First-principles data

r2SCAN+rVV10 run on SbTe (P-3m1) finished: plasmonic quality factor −ε1/ε2 at 350 nm = 1.77, optical reflectivity at a wavelength of 350 nm = 76 %, difference in %R between polarizations (λ = 350 nm) = 6 points